When ordered NaAl₀.₅Ga₀.₅Si₂O₆ in C2, no. 5 is calculated with r2SCAN+rVV10 (remark: doubtful: it includes the strain energy of another functional's geometry), the ΔE_mix vs. C2/c NaAlSi₂O₆ and C2/c NaGaSi₂O₆ is 0.436 meV atom⁻¹.